Simulation summary

Compound	Symmetry	System	Theory	Remark	Result
Sc6IrCo5	Cmmm	(010) surface, 19.7 Å film	SevenNet-0 (machine-learned potential)	-	γ_surf 1.55 J/m²
SrPb3Cu2O6	C2, #5	-	DFT-PBEsol	-	highest Γ-point phonon frequency of the simulation cell 498.9 cm^-1; maximum local spin moment 0.152 μ_B
(0001)-oriented NiGeO3 surface	R-3, #148	film 4.5 angstroms in thickness	DFT-PBEsol	-	maximum local spin moment 1.451 μ_B
Cd6SSe5	P31m	(10-10) surface, 12.8 Å film	DFT-HSE06	-	average nearest-neighbor distance 2.587 Å; film thickness t from the outermost nuclear positions 11.14 Å; shortest interatomic distance 2.530 Å
TaNbI6Br2	C2, #5	-	PBE0-1/3	-	computed band gap 2.09 eV
Pd8CuSi2	Immm, #71	-	PBEsol+DMFT	-	computed band gap 0.00 eV
(001)-oriented Ni3Ge4 surface	C2/m, #12	film 14.0 angstroms in thickness	PET-OMat-S (machine-learned potential)	-	γ_surf 1.09 J/m²
zinc molybdenum oxide	P2/c, #13	Sn on the Mo site (Sn_Mo), 1-in-4 replacement	TM	doubtful: it includes the strain energy of another functional's geometry	energy of substitution 5.09 eV
silver(III) fluoride	Im-3, #204	-	HISS	-	density of states N(E) averaged over approximately E_F ± 0.4 eV 0.191 states/eV per atom
W2Pd3Pt3	C222, #21	-	DFT-PBEsol	-	volume per atom 14.8 Å³/atom
Ca2PbBr6	C2/m	-	SevenNet-l3i5+D3(BJ) (machine-learned potential)	-	bulk modulus 17 GPa
Pb6S2SeTe3	C2/m, #12	-	PET-MAD-S 1.6 (machine-learned potential)	-	G_Hill 22.21 GPa; E_VRH 57.28 GPa; Poisson's ratio from the Hill-averaged bulk and shear moduli 0.289; speed of sound (longitudinal, polycrystalline) 3.095 km/s; polycrystalline transverse sound velocity 1.685 km/s; elastic-constant Debye temperature T_D 177.6 K
La2ZnGe	Fm-3m	neutral H interstitial, 32-atom cell, from the pure elements	PET-OMAD-S (machine-learned potential)	-	formation energy -0.32 eV
Sn5S6Se4	P-3m1, #164	neutral interstitial S (S_i), 45-atom simulation cell, with respect to the elemental phases	HSE06+D3(BJ)	doubtful: it includes the strain energy of another functional's geometry	formation energy 0.71 eV
(010)-oriented LaCuO3 surface	Ama2, #40	film 6.3 angstroms in thickness	DFT-r2SCAN	-	ionization potential 4.88 eV
(010)-oriented YNb2O6 surface	C2/m, #12	film 7.6 angstroms in thickness	HISS	doubtful: it includes the strain energy of another functional's geometry	γ_surf 0.93 J/m²
Ir4Co	C2/m, #12	neutral Co antisite on the Ir site (Co_Ir), 30-atom supercell, Co-rich conditions	SevenNet-0 (machine-learned potential)	-	formation energy 0.16 eV
Mg2PbMnO6	R3	-	DFT-PBEsol	-	electron effective mass m* 0.91 m_0
(110)-oriented Zr5MoRh4 surface	P4/mmm, #123	film 7.0 angstroms in thickness	DFT-r2SCAN	-	WF 4.03 eV
Cd5STe4	R3m	(11-20) surface, 6.8 Å film	DFT-PBEsol	-	γ_surf 0.28 J/m²
Mg8AuAl2	Immm	(001) surface, 21.4 Å film	DFT-HSE06	-	computed band gap 0.00 eV
CoPt9Pd2	P4/mmm	-	DFT-PBEsol	not the ground state	density of states N(E) averaged over approximately E_F ± 0.4 eV 1.400 states/eV per atom; electron spin polarization in an energy window around E_F -14.97 %; maximum local spin moment 2.080 μ_B
MnFe2Co3Ni4	Pmm2, #25	-	SevenNet-0 (machine-learned potential)	-	bulk modulus 185 GPa
(100)-oriented Rb2MgClBr3 surface	Immm, #71	film 7.5 angstroms in thickness	r2SCAN+D3(BJ)	-	γ_surf 0.29 J/m²
K2NiF4-type Ba2ZrO4	-	C on the O site (C_O) (next to 2 Zr), 1-in-20 replacement	MGGAC	doubtful: differences from other cells or methods may come from unequal k-meshes, smearings or other settings	maximum local spin moment 0.726 μ_B
Ta3Mo	P21/m	(010) surface, 9.2 Å film	r2SCAN+SOC	-	computed band gap 0.00 eV
(11-20)-oriented Ca2MgIn6 surface	P-3m1, #164	film 9.6 angstroms in thickness	r2SCAN+SOC	-	density of states N(E) averaged over approximately E_F ± 0.2 eV 0.513 states/eV per atom
Ti6Rh7Al16	Fm-3m, #225	-	MS1	-	density of states N(E) averaged over approximately E_F ± 0.4 eV 0.543 states/eV per atom
calcium pyrotantalate	Fd-3m, #227	H on the O site (H_O) (next to 4 Ca), 1-in-28 replacement	DFT-HSE06	doubtful	total spin moment per cell 0.000 μ_B; maximum local spin moment 0.000 μ_B
(100)-oriented SrRh2Sn2 surface	P4/nmm, #129	film 4.5 angstroms in thickness	optPBE-vdW	-	density of states N(E) averaged over approximately E_F ± 0.2 eV 0.513 states/eV per atom
RuPt2CuAl2	P-4m2, #115	-	DFT-HSE06	-	density of states N(E) averaged over approximately E_F ± 0.4 eV 0.424 states/eV per atom
Ir3Pt	I4/mmm	neutral C interstitial, 32-atom cell	DFT-r2SCAN	-	maximum host-atom displacement 0.173 Å